a-SiO2 at a surface coverage of 4.1 OH/nm², reaction O-SiMe2Cl* + H2O → O-SiMe2(OH)* + HCl (co-reactant's ligand exchange; following O-H* + SiMe2Cl2 → O-SiMe2Cl* + HCl; the grafted Si is bonded to one O of the surface), 1.45 nm² supercell / transition-state theory on HSE06-D3(BJ)//r²SCAN+rVV10 with a ωB97M-V cluster correction (remark: r2SCAN+rVV10 missed its lab check on barriers; one patch of a glass that a learned potential made) / log10 of the rate of crossing the barrier in s⁻¹ (from the gas at 1 Torr, per free site, 100 °C) -7.1 / log10 of the rate of crossing the barrier in s⁻¹ (from the gas at 1 Torr, per free site, 200 °C) -5.4 / log10 of the rate of crossing the barrier in s⁻¹ (from the gas at 1 Torr, per free site, 300 °C) -4.4 / log10 of the rate of crossing the barrier in s⁻¹ (from the gas at 1 Torr, per free site, 400 °C) -3.6 / log10 of the rate constant of crossing the barrier in s⁻¹ (from the adsorbed state, 100 °C) -3.6 / log10 of the rate constant of crossing the barrier in s⁻¹ (from the adsorbed state, 200 °C) -0.8
Ge(100)-(2×1), with one F on each dimer atom, etch step Br2(g) → Br (on a further Ge and a further Ge) + Br (on the site's own Ge), with the surface's Ge-Ge parted, and Ge-F formed (the first reaction of Br2 near the Ge-Ge back bond of (*Ge)2GeF2; once the site has reacted with 1 F2), 1.28 nm² cell / transition-state theory on rev-vdW-DF2//r²SCAN+rVV10 (remark: r2SCAN+rVV10 missed its lab check on barriers; another bond may react more easily) / log10 of the rate of crossing the barrier in s⁻¹ (from the gas at 1 Torr, per free site, 25 °C) 1.1 / log10 of the rate of crossing the barrier in s⁻¹ (from the gas at 1 Torr, per free site, 250 °C) 1.3 / log10 of the rate of crossing the barrier in s⁻¹ (from the gas at 1 Torr, per free site, 600 °C) 1.6 / log10 of the rate constant of crossing the barrier in s⁻¹ (from the adsorbed state, 25 °C) 7.9 / log10 of the rate constant of crossing the barrier in s⁻¹ (from the adsorbed state, 250 °C) 9.7 / log10 of the rate constant of crossing the barrier in s⁻¹ (from the adsorbed state, 600 °C) 10.6
β-Si3N4(0001) with 6.0 NH2 and 6.0 NH per nm², reaction N-H* + BF3 → N-BF2* + HF (first ligand exchange), 1.50 nm² cell / transition-state theory on rev-vdW-DF2//r²SCAN+rVV10 (remark: r2SCAN+rVV10 missed its lab check on barriers; a lower path may exist) / log10 of the rate of crossing the barrier in s⁻¹ (from the gas at 1 Torr, per free site, 300 °C) -1.1 / log10 of the rate of crossing the barrier in s⁻¹ (from the gas at 1 Torr, per free site, 400 °C) -0.8 / log10 of the rate constant of crossing the barrier in s⁻¹ (from the adsorbed state, 100 °C) -7.6 / log10 of the rate constant of crossing the barrier in s⁻¹ (from the adsorbed state, 200 °C) -3.3 / log10 of the rate constant of crossing the barrier in s⁻¹ (from the adsorbed state, 300 °C) -0.5 / log10 of the rate constant of crossing the barrier in s⁻¹ (from the adsorbed state, 400 °C) 1.4
uncovered InAs(110) surface, reaction NH3 → NH2* + H* (dissociative adsorption), 1.57 nm² surface cell / transition-state theory on r²SCAN+rVV10 (remark: this method missed its lab check on barriers) / log10 of the rate of crossing the barrier in s⁻¹ (from the gas at 1 Torr, per free site, 300 °C) -4.9 / log10 of the rate of crossing the barrier in s⁻¹ (from the gas at 1 Torr, per free site, 400 °C) -3.7 / log10 of the rate constant of crossing the barrier in s⁻¹ (from the adsorbed state, 100 °C) -13.0 / log10 of the rate constant of crossing the barrier in s⁻¹ (from the adsorbed state, 200 °C) -7.5 / log10 of the rate constant of crossing the barrier in s⁻¹ (from the adsorbed state, 300 °C) -3.9 / log10 of the rate constant of crossing the barrier in s⁻¹ (from the adsorbed state, 400 °C) -1.3
N-adatom 2×2 surface of InN(0001), covered with H, reaction SiH4(g) + H* → SiH3* + H2(g) (exchange with a surface group; the molecule's Si atom gives one of its own H atoms to the leaving group, and takes the surface's) at a surface N adatom, 1.30 nm² surface cell / transition-state theory on RPBE//r²SCAN+rVV10 (remark: not checked against measurements; a higher saddle may lie on the way) / log10 of the rate of crossing the barrier in s⁻¹ (from the gas at 1 Torr, per free site, 400 °C) -10.4 / log10 of the rate of crossing the barrier in s⁻¹ (from the gas at 1 Torr, per free site, 550 °C) -7.1 / log10 of the rate of crossing the barrier in s⁻¹ (from the gas at 1 Torr, per free site, 700 °C) -4.8 / log10 of the rate constant of crossing the barrier in s⁻¹ (from an intermediate, 400 °C) -7.7 / log10 of the rate constant of crossing the barrier in s⁻¹ (from an intermediate, 550 °C) -3.5 / log10 of the rate constant of crossing the barrier in s⁻¹ (from an intermediate, 700 °C) -0.5
θ-phase TaN(0001) with one monolayer of NH occupying the lattice sites of the next N layer, reaction N-Ta(NtBu)(NEt2)2* + NH2 → N-Ta(NtBu)(NEt2)(NEtCHMe)* + NH3 (hydrogen abstraction by a radical; following N-H* + Ta(NtBu)(NEt2)3 → N-Ta(NtBu)(NEt2)2* + HNEt2; the grafted Ta is bonded to one N of the surface), 0.89 nm² surface cell / transition-state theory on r²SCAN+rVV10 (remark: not checked against measurements; a structure isn't fully relaxed; its electronic state is in doubt) / log10 of the rate of crossing the barrier in s⁻¹ (from the gas at 1 Torr, per free site, 400 °C) 4.8
H-covered diamond(110), reaction CH3(g) + H* → CH4(g) (abstraction by a radical) at a surface C atom, 1.07 nm² cell / transition-state theory on r²SCAN+rVV10 (remark: this method missed its lab check on barriers) / log10 of the rate of crossing the barrier in s⁻¹ (from the gas at 1 Torr, per free site, 700 °C) 2.7 / log10 of the rate of crossing the barrier in s⁻¹ (from the gas at 1 Torr, per free site, 900 °C) 3.0 / log10 of the rate of crossing the barrier in s⁻¹ (from the gas at 1 Torr, per free site, 1100 °C) 3.2
AlSb (110) surface, otherwise clean, reaction PH3(g) + CH3* → PH2* + CH4(g) (exchange with a surface group; the molecule's H atom bonds to the surface group's C atom, and the rest of the molecule stays on the surface) at a surface Al atom, H adsorbed on a neighbouring Sb atom, 1.61 nm² slab cell / transition-state theory on ωB97M-V//r²SCAN+rVV10 (remark: not checked against measurements; the barrier may be largely the molecule's release from another site) / log10 of the rate of crossing the barrier in s⁻¹ (from the gas at 1 Torr, per free site, 400 °C) -2.0 / log10 of the rate of crossing the barrier in s⁻¹ (from the gas at 1 Torr, per free site, 550 °C) -1.3 / log10 of the rate of crossing the barrier in s⁻¹ (from the gas at 1 Torr, per free site, 700 °C) -0.8 / log10 of the rate constant of crossing the barrier in s⁻¹ (from the adsorbed state, 400 °C) 0.9 / log10 of the rate constant of crossing the barrier in s⁻¹ (from the adsorbed state, 550 °C) 2.9 / log10 of the rate constant of crossing the barrier in s⁻¹ (from the adsorbed state, 700 °C) 4.2
hydroxylated monoclinic ZrO2(-111), with 4.5 bridging OH per nm², reaction O-Ti(NMe2)3* + H2O → O-Ti(NMe2)2(OH)* + HNMe2 (co-reactant's ligand exchange; following O-H* + Ti(NMe2)4 → O-Ti(NMe2)3* + HNMe2; the grafted Ti is bonded to two O of the surface), 1.33 nm² cell / transition-state theory on HSE06-D3(BJ)//r²SCAN+rVV10 (remark: r2SCAN+rVV10 missed its lab check on barriers; a higher saddle may lie on the way; a lower path may exist; the barrier may be largely the molecule's release from another site) / log10 of the rate of crossing the barrier in s⁻¹ (from the gas at 1 Torr, per free site, 300 °C) -1.5 / log10 of the rate of crossing the barrier in s⁻¹ (from the gas at 1 Torr, per free site, 400 °C) -1.0 / log10 of the rate constant of crossing the barrier in s⁻¹ (from the adsorbed state, 100 °C) -6.2 / log10 of the rate constant of crossing the barrier in s⁻¹ (from the adsorbed state, 200 °C) -2.2 / log10 of the rate constant of crossing the barrier in s⁻¹ (from the adsorbed state, 300 °C) 0.3 / log10 of the rate constant of crossing the barrier in s⁻¹ (from the adsorbed state, 400 °C) 2.1
Si0.5Ge0.5(100)-2×1 with one H saturating the dangling bond of each dimer atom, etch step (*Ge)2(*SiH)Ge• + CH2F2(g) → (*Ge)2(*SiH)GeF + CH2F(g) (the dangling bond taking F from CH2F2), 1.22 nm² surface cell / transition-state theory on HSE06-D3(BJ)//r²SCAN+rVV10 (remark: this method missed its lab check on barriers; one random arrangement of the alloy; semilocal DFT tends to lower or remove radicals' barriers) / log10 of the rate of crossing the barrier in s⁻¹ (from the gas at 1 Torr, per free site, 25 °C) -18.2 / log10 of the rate of crossing the barrier in s⁻¹ (from the gas at 1 Torr, per free site, 250 °C) -9.0 / log10 of the rate of crossing the barrier in s⁻¹ (from the gas at 1 Torr, per free site, 600 °C) -3.8 / log10 of the rate constant of crossing the barrier in s⁻¹ (from the adsorbed state, 25 °C) -10.5 / log10 of the rate constant of crossing the barrier in s⁻¹ (from the adsorbed state, 250 °C) -0.5
bare anatase TiO2(001), etch step *TiBr2 + HBr(g) → *TiBr2-Br + H (on 1 O), where Br is shared with Ti (HBr splitting its H-Br bond; once the site has reacted with 2 HBr), 1.28 nm² cell / transition-state theory on rev-vdW-DF2//r²SCAN+rVV10 (remark: not checked against measurements; the reference surface relaxed to a lower form; the surface is metastable, as it has a lower form) / log10 of the rate of crossing the barrier in s⁻¹ (from the gas at 1 Torr, per free site, 25 °C) -10.5 / log10 of the rate of crossing the barrier in s⁻¹ (from the gas at 1 Torr, per free site, 250 °C) -5.0 / log10 of the rate of crossing the barrier in s⁻¹ (from the gas at 1 Torr, per free site, 600 °C) -1.9 / log10 of the rate constant of crossing the barrier in s⁻¹ (from the adsorbed state, 25 °C) -4.1 / log10 of the rate constant of crossing the barrier in s⁻¹ (from the adsorbed state, 250 °C) 2.7
BaF2(111) surface, ligand transfer F* + Hacac → acac* + HF, which hands acac to a top Ba atom (originally bonded to 7 F), 1.48 nm² surface cell / transition-state theory on HSE06-D3(BJ)//r²SCAN+rVV10 (remark: r2SCAN+rVV10 missed its lab check on barriers; a lower path may exist; the products lie above the transition state) / log10 of the rate of crossing the barrier in s⁻¹ (from the gas at 1 Torr, per free site, 150 °C) 0.8 / log10 of the rate of crossing the barrier in s⁻¹ (from the gas at 1 Torr, per free site, 250 °C) 0.8 / log10 of the rate of crossing the barrier in s⁻¹ (from the gas at 1 Torr, per free site, 350 °C) 0.9 / log10 of the rate constant of crossing the barrier in s⁻¹ (from the adsorbed state, 150 °C) 3.7 / log10 of the rate constant of crossing the barrier in s⁻¹ (from the adsorbed state, 250 °C) 5.6 / log10 of the rate constant of crossing the barrier in s⁻¹ (from the adsorbed state, 350 °C) 6.9
amorphous HfO2 with 6.7 OH per nm², reaction O-AlMeCl* + H2O → O-AlCl(OH)* + CH4 (co-reactant's ligand exchange; following O-H* + AlMe2Cl → O-AlMeCl* + CH4; the grafted Al is bonded to one O and one OH of the surface), 1.19 nm² cell / transition-state theory on HSE06-D3(BJ)//r²SCAN+rVV10 (remark: r2SCAN+rVV10 missed its lab check on barriers; one patch of a glass that a learned potential made; the barrier may be largely the molecule's release from another site) / log10 of the rate of crossing the barrier in s⁻¹ (from the gas at 1 Torr, per free site, 100 °C) -2.7 / log10 of the rate of crossing the barrier in s⁻¹ (from the gas at 1 Torr, per free site, 200 °C) -1.8 / log10 of the rate of crossing the barrier in s⁻¹ (from the gas at 1 Torr, per free site, 300 °C) -1.3 / log10 of the rate of crossing the barrier in s⁻¹ (from the gas at 1 Torr, per free site, 400 °C) -0.8 / log10 of the rate constant of crossing the barrier in s⁻¹ (from the adsorbed state, 100 °C) -1.2 / log10 of the rate constant of crossing the barrier in s⁻¹ (from the adsorbed state, 200 °C) 1.5
F-passivated Si(111), reaction H(g) + F* → HF(g) (abstraction by a radical) at a surface Si atom, 1.15 nm² surface cell / transition-state theory on RPBE//r²SCAN+rVV10 (remark: r2SCAN+rVV10 missed its lab check on barriers) / log10 of the rate of crossing the barrier in s⁻¹ (from the gas at 1 Torr, per free site, 400 °C) 1.3 / log10 of the rate of crossing the barrier in s⁻¹ (from the gas at 1 Torr, per free site, 600 °C) 2.7 / log10 of the rate of crossing the barrier in s⁻¹ (from the gas at 1 Torr, per free site, 800 °C) 3.6 / log10 of the rate of crossing the barrier in s⁻¹ (from the gas at 1 Torr, per free site, 1000 °C) 4.2
SnF4(001), ligand transfer F* + BCl3 → Cl* + BFCl2, which hands Cl to a top Sn atom (originally bonded to 6 F; already with 1 Cl in place of as many F), 1.65 nm² cell / transition-state theory on ωB97M-V//r²SCAN+rVV10 (remark: r2SCAN+rVV10 missed its lab check on barriers; the products lie above the transition state) / log10 of the rate of crossing the barrier in s⁻¹ (from the gas at 1 Torr, per free site, 150 °C) -6.3 / log10 of the rate of crossing the barrier in s⁻¹ (from the gas at 1 Torr, per free site, 250 °C) -5.0 / log10 of the rate of crossing the barrier in s⁻¹ (from the gas at 1 Torr, per free site, 350 °C) -4.1 / log10 of the rate constant of crossing the barrier in s⁻¹ (from the adsorbed state, 150 °C) 1.6 / log10 of the rate constant of crossing the barrier in s⁻¹ (from the adsorbed state, 250 °C) 3.3 / log10 of the rate constant of crossing the barrier in s⁻¹ (from the adsorbed state, 350 °C) 4.6
zb-ZnS(110), bare, etch step Br2(g) → Br (on 1 S) + Br (on 2 Zn) (Br2 breaking its Br-Br bond), 1.22 nm² surface cell / transition-state theory on RPBE//r²SCAN+rVV10 (remark: not checked against measurements; a lower path may exist) / log10 of the rate of crossing the barrier in s⁻¹ (from the gas at 1 Torr, per free site, 600 °C) -0.4
LiF(100) surface, ligand transfer F* + SiHCl3 → Cl* + SiHFCl2, which hands Cl to a top Li atom (originally bonded to 5 F), 1.18 nm² surface cell / transition-state theory on HSE06-D3(BJ)//r²SCAN+rVV10 (remark: r2SCAN+rVV10 missed its lab check on barriers; the saddle may be that of another motion) / log10 of the rate of crossing the barrier in s⁻¹ (from the gas at 1 Torr, per free site, 150 °C) -2.0 / log10 of the rate of crossing the barrier in s⁻¹ (from the gas at 1 Torr, per free site, 250 °C) -1.4 / log10 of the rate of crossing the barrier in s⁻¹ (from the gas at 1 Torr, per free site, 350 °C) -1.0 / log10 of the rate constant of crossing the barrier in s⁻¹ (from the adsorbed state, 150 °C) 2.8 / log10 of the rate constant of crossing the barrier in s⁻¹ (from the adsorbed state, 250 °C) 4.5 / log10 of the rate constant of crossing the barrier in s⁻¹ (from the adsorbed state, 350 °C) 5.7
uncovered InP(110) surface, reaction WF6 → WF5* + F* (dissociative adsorption), 1.47 nm² surface cell / transition-state theory on rev-vdW-DF2//r²SCAN+rVV10 (remark: r2SCAN+rVV10 missed its lab check on barriers) / log10 of the rate of crossing the barrier in s⁻¹ (from the gas at 1 Torr, per free site, 100 °C) -3.1 / log10 of the rate of crossing the barrier in s⁻¹ (from the gas at 1 Torr, per free site, 200 °C) -2.2 / log10 of the rate of crossing the barrier in s⁻¹ (from the gas at 1 Torr, per free site, 300 °C) -1.5 / log10 of the rate of crossing the barrier in s⁻¹ (from the gas at 1 Torr, per free site, 400 °C) -1.0 / log10 of the rate constant of crossing the barrier in s⁻¹ (from the adsorbed state, 100 °C) 1.6 / log10 of the rate constant of crossing the barrier in s⁻¹ (from the adsorbed state, 200 °C) 4.0
bare amorphous Al2O3, etch step CH3F(g) → CH3 (on 1 O) + F (on 1 Al), with the surface's O-Al and O-Al formed, and O-Al parted (CH3F breaking its C-F bond), 1.11 nm² cell / transition-state theory on r²SCAN+rVV10 (remark: not checked against measurements; one patch of a glass that a learned potential made) / log10 of the rate of crossing the barrier in s⁻¹ (from the gas at 1 Torr, per free site, 250 °C) -0.4 / log10 of the rate of crossing the barrier in s⁻¹ (from the gas at 1 Torr, per free site, 600 °C) 0.8 / log10 of the rate constant of crossing the barrier in s⁻¹ (from the adsorbed state, 25 °C) -6.7 / log10 of the rate constant of crossing the barrier in s⁻¹ (from the adsorbed state, 250 °C) 1.5 / log10 of the rate constant of crossing the barrier in s⁻¹ (from the adsorbed state, 600 °C) 5.9
HfF4(100) surface, ligand transfer F* + AlCl(CH3)2 → CH3* + AlFCl(CH3), which hands CH3 to a top Hf atom (originally bonded to 6 F; already with 2 CH3 in place of as many F), 1.52 nm² surface cell / transition-state theory on r²SCAN+rVV10 (remark: this method missed its lab check on barriers; a lower path may exist; the barrier may be largely the molecule's release from another site; the products lie above the transition state) / log10 of the rate of crossing the barrier in s⁻¹ (from the gas at 1 Torr, per free site, 350 °C) -6.2 / log10 of the rate constant of crossing the barrier in s⁻¹ (from the adsorbed state, 150 °C) -13.0 / log10 of the rate constant of crossing the barrier in s⁻¹ (from the adsorbed state, 250 °C) -8.3 / log10 of the rate constant of crossing the barrier in s⁻¹ (from the adsorbed state, 350 °C) -5.1
LaF3(0001), ligand transfer F* + HCOOH → HCOO* + HF, which hands HCOO to a top La atom (originally bonded to 9 F), 1.33 nm² cell / transition-state theory on r²SCAN+rVV10 (remark: this method missed its lab check on barriers; a lower path may exist; the products lie above the transition state; the saddle may be that of another motion) / log10 of the rate of crossing the barrier in s⁻¹ (from the gas at 1 Torr, per free site, 350 °C) 4.8 / log10 of the rate constant of crossing the barrier in s⁻¹ (from the adsorbed state, 150 °C) 6.8 / log10 of the rate constant of crossing the barrier in s⁻¹ (from the adsorbed state, 250 °C) 7.8 / log10 of the rate constant of crossing the barrier in s⁻¹ (from the adsorbed state, 350 °C) 8.5
amorphous Si2N2O terminated with 1.7 NH2, 3.4 OH and 3.4 NH groups per nm², etch step (*N)(*O)2Si(NH2) + HF(g) → (*N)(*O)2SiF + NH3(g) (HF replacing NH2), Si site with initial bond lengths Si-O 1.63, 1.64 Å and Si-N 1.71, 1.72 Å, breaking the 1.71 Å bond, 1.18 nm² cell / transition-state theory on HSE06-D3(BJ)//r²SCAN+rVV10 (remark: r2SCAN+rVV10 missed its lab check on barriers; its edge-sharing tetrahedra may be unusually reactive; one patch of a glass that a learned potential made; one site of one small amorphous model; the surface is metastable, as it has a lower form) / log10 of the rate of crossing the barrier in s⁻¹ (from the gas at 1 Torr, per free site, 250 °C) 3.5 / log10 of the rate of crossing the barrier in s⁻¹ (from the gas at 1 Torr, per free site, 600 °C) 3.0 / log10 of the rate constant of crossing the barrier in s⁻¹ (from the adsorbed state, 25 °C) 0.4 / log10 of the rate constant of crossing the barrier in s⁻¹ (from the adsorbed state, 250 °C) 5.8 / log10 of the rate constant of crossing the barrier in s⁻¹ (from the adsorbed state, 600 °C) 8.7
bare (0001) face of hexagonal-phase La2O3, etch step CH3F(g) → CH3 (on 1 O) + F (on 3 La), with the surface's La-O formed (CH3F breaking its C-F bond), 1.20 nm² surface cell / transition-state theory on rev-vdW-DF2//r²SCAN+rVV10 (remark: not checked against measurements) / log10 of the rate of crossing the barrier in s⁻¹ (from the gas at 1 Torr, per free site, 25 °C) -23.0 / log10 of the rate of crossing the barrier in s⁻¹ (from the gas at 1 Torr, per free site, 250 °C) -12.1 / log10 of the rate of crossing the barrier in s⁻¹ (from the gas at 1 Torr, per free site, 600 °C) -6.0 / log10 of the rate constant of crossing the barrier in s⁻¹ (from the adsorbed state, 25 °C) -18.6 / log10 of the rate constant of crossing the barrier in s⁻¹ (from the adsorbed state, 250 °C) -5.6 / log10 of the rate constant of crossing the barrier in s⁻¹ (from the adsorbed state, 600 °C) 1.4
unpassivated AlN(10-10) surface, etch step CH2F2(g) → CH2 (on 1 N) + 2 F (each on 1 Al), with the surface's Al-N formed, and Al-N parted (CH2F2 breaking its C-F bond), 0.93 nm² surface cell / transition-state theory on RPBE//r²SCAN+rVV10 (remark: not checked against measurements; crowded by its periodic images) / log10 of the rate of crossing the barrier in s⁻¹ (from the gas at 1 Torr, per free site, 250 °C) -3.3 / log10 of the rate of crossing the barrier in s⁻¹ (from the gas at 1 Torr, per free site, 600 °C) -1.1 / log10 of the rate constant of crossing the barrier in s⁻¹ (from the adsorbed state, 25 °C) 2.6